## HZO in Pc, interstitial O neighboring W replacing Hf, polar orthorhombic phase, Hf and Zr in alternate (001) planes, charge -2, spin 1, about C1 symmetry, nucleus: Hf with 8 O at 2.07 to 2.35 Å, 3.5 Å from the atom with the most spin
PBEsol on HSE06 geometries results
remark: hardly checked against measurements for such a metal; the isotropic part lacks core polarization
Hf-177 isotropic HFCC: 11.9 MHz
¹⁷⁷Hf anisotropic hyperfine parameter b (A∥ = a + 2b): 0.59 MHz

## amorphous mixed oxide of indium, gallium and zinc in the atomic proportions 4:1:1, O atom (bonded to 3 In and 1 Zn; 3.46 Å from the defect) at an O vacancy with one H 3.6 Å away (charge -1; as H on metal; the missing O was bonded to 2 In, 1 Ga and 1 Zn; the metals nearest to the vacant site are Zn at 1.8 Å, In at 1.8 Å, Zn at 2.5 Å, In at 2.7 Å and In at 3.5 Å)
DFT-r2SCAN results
remark: such values missed their lab check; a learned potential made the glass; it may ionize in a larger cell; metals trap two of the electrons, and in HSE06 such forms are almost never as stable as charge +1
¹⁷O quadrupolar coupling constant C_Q: 2.43 MHz
quadrupolar asymmetry parameter η<sub>Q</sub>: 0.67

## a-In-Zn-O (cation ratio In:Zn = 2:1), O atom (bonded to 4 In; 3.10 Å from the defect) at interstitial H (charge +1; as a hydroxyl; nearest metals Zn at 2.3 Å, In at 2.6 Å, In at 2.7 Å, In at 2.8 Å and In at 3.0 Å)
DFT-r2SCAN results
remark: not checked against measurements; a learned potential made the glass; without the cell's charged background, about 0.2 eV higher per unit of positive charge; with the core hole its sign may differ
initial-state O 1s core-level binding energy shift relative to the O average in the defect-free film: 0.07 eV
ΔE<sub>B</sub>(O 1s, initial state) with respect to the same site in the defect-free cell: 0.16 eV

## amorphous-Al<sub>2</sub>O<sub>3</sub>/β-Ga<sub>2</sub>O<sub>3</sub>(-201) stack, Al atom (bonded to 6 O at 1.91 to 2.14 Å; 3.5 Å from the defect's centre; 4.6 Å into the amorphous Al2O3 from the other interface) at interstitial H (charge +1; 4.5 Å into the amorphous Al2O3 from the interface) in a stack
r2SCAN ΔSCF on HSE06 geometries results
remark: atoms' shifts narrowly missed their lab check; one small model of the interface; the glass has partly ordered; includes a wider rearrangement of the stack; the frozen core made Al's shifts 12% off in test molecules
Al 2p core-level shift relative to the same atom in the defect-free structure: 0.65 eV

## niobium carbide in Fm-3m, vacancy-assisted Be migration, substituting for C, as a complex with a vacant C site
optB86b-vdW on r2SCAN geometries results
remark: not checked against measurements
vacancy–solute binding energy, positive for attraction: -0.11 eV

## F-modified hydroxylated m-HfO<sub>2</sub>(-111) (2.3 terminal + 2.3 bridging OH/nm², 3.1 OH/nm² replaced by F), recoil ejection of HfF2 from the surface, one trajectory at a recoil energy of 17.37 eV, collective outward-normal kick to HfF<sub>2</sub> including bridging ligands, 5 Hf-O and 1 F-Hf surface bonds, Hf 1.85 Å below the highest atom, 1.31 nm² cell, 0 K, departing species defined as the kicked atoms and any ligands hanging on them, excluding any that split off
r2SCAN molecular dynamics results
remark: may be off, as the trajectory didn't conserve energy well
elevation gain of the departing fragment at 13.3 fs: 0.51 Å
elevation gain of the departing fragment at 28.3 fs: 1.04 Å
elevation gain of the departing fragment at 43.3 fs: 1.52 Å
elevation gain of the departing fragment at 61.3 fs: 2.01 Å
elevation gain of the departing fragment at 85.3 fs: 2.52 Å
elevation gain of the departing fragment at 116.8 fs: 3.02 Å

## magnesium in P6<sub>3</sub>/mmc, (11-20) surface plane, Mg atom 1.47 Å beneath the outermost atom of a slab with a stepped cut, thickness 15.9 Å, in-plane cell 5.14 Å × 10.99 Å
DFT-r2SCAN results
d<sub>min</sub>(Mg-Mg): 3.13 Å

## w-ZnO:Be with Be at 8.33% of cation sites, (0001) film, -2% biaxial strain, one Zn<sub>44</sub>Be<sub>4</sub>O<sub>48</sub> SQS, lowest-barrier unconstrained switching path found, 48 f.u.
HSE06 on r2SCAN+rVV10 geometries results
remark: not checked against measurements
ferroelectric switching barrier: 57.0 meV per formula unit